DFT results

| Formula | Symmetry | Case | Functional | Remark | Result |
|---|---|---|---|---|---|
| m-hafnium oxide | - | F(O) center, on O bonded to 3 Hf at 2.08 Å on average, magnetization 0 μB per cell at charge +1 and 1 μB per cell at charge 0 | DFT-HSE06 | such values missed their lab check | Franck–Condon energy E_FC in final charge state +1, from the ground-state geometry of initial charge state 0 1.02 eV; Huang–Rhys factor on the q = +1 potential energy surface, starting from the q = 0 structure 25; effective vibrational energy ħΩ of the charge +1 state along the +1/0 configuration coordinate 34 meV; effective vibrational energy ħΩ of the charge 0 state along the +1/0 configuration coordinate 29 meV |
| β-silicon nitride | P63/m | O(N) center, on N bonded to 3 Si at 1.73 Å on average, magnetization 0 μB per cell at charge +1 and 1 μB per cell at charge 0 | DFT-r2SCAN | one charge is never the lowest (negative U); such values missed their lab check | Franck–Condon energy E_FC in final charge state +1, from the ground-state geometry of initial charge state 0 2.65 eV |
| diamond cubic Si | Fd-3m | S on Si's site, net spin 1 μB at charge +1 and 0 μB at charge 0 | HISS | such values missed their lab check | Franck–Condon energy E_FC in final charge state +1, from the ground-state geometry of initial charge state 0 0.02 eV; Huang–Rhys factor on the q = +1 potential energy surface, starting from the q = 0 structure 0.52; effective vibrational energy ħΩ of the charge +1 state along the +1/0 configuration coordinate 38 meV; Franck–Condon energy E_FC in final charge state 0, from the ground-state geometry of initial charge state +1 0.02 eV; Huang–Rhys factor on the q = 0 potential energy surface, starting from the q = +1 structure 0.51; effective vibrational energy ħΩ of the charge 0 state along the +1/0 configuration coordinate 37 meV |
| α-quartz SiO2 | P3221 | interstitial O, net spin 1 μB at charge +1 and 0 μB at charge 0, in a metastable form at charge +1 | HISS | such values missed their lab check | Franck–Condon energy E_FC in final charge state +1, from the ground-state geometry of initial charge state 0 1.83 eV; Huang–Rhys factor on the q = +1 potential energy surface, starting from the q = 0 structure 42; effective vibrational energy ħΩ of the charge +1 state along the +1/0 configuration coordinate 38 meV; Franck–Condon energy E_FC in final charge state 0, from the ground-state geometry of initial charge state +1 2.04 eV; Huang–Rhys factor on the q = 0 potential energy surface, starting from the q = +1 structure 44; effective vibrational energy ħΩ of the charge 0 state along the +1/0 configuration coordinate 41 meV |